First-principles data

| formula | system | theory | remark | lattice thermal conductivity at 300 K (with only the defect's force-constant change) [W/(m K)] |
|---|---|---|---|---|
| 4H-silicon carbide | Nb replacing Si (Nb_Si), 4H, Si(k) site, charge state -1, 2 unpaired electrons, free-carrier scattering neglected, defect concentration 1 × 10²⁰ cm⁻³, directionally averaged | HSE06 (partly with r²SCAN force constants) + T-matrix and Boltzmann transport | the same calculation in r2SCAN missed its lab check on dopants that give free carriers; the defect's scattering is probably a little low; leaves out scattering by the defect's spin or reorientation; rough, as its electronic state depends on the k-points | 251 |